Simulation summary

formula & space group & system & theory & electronic density of states near the Fermi level (within about 0.4 eV) [states/eV per atom] \\
\hline
Ti4Si3Ge & P2/m & neutral Si vacancy (site 3 of 3), 32-atom cell & PBEsol & 0.669 \\